ordered PbZr0.5Ti0.5O3 (space group I4mm), Ti vacancy
functional: HSE
remark: further charges may be stable
transition level ε(4+/0) measured from the VBM: 0.56 eV
transition level ε(4+/0) measured down from the CBM: 2.88 eV
transition level ε(0/4−) measured from the VBM: 0.67 eV
transition level ε(0/4−) measured down from the CBM: 2.77 eV

M2-phase VO2, neutral O vacancy, site 4i at 0.1 0 0.8, O-rich
functional: r²SCAN+U
defect formation energy: 3.17 eV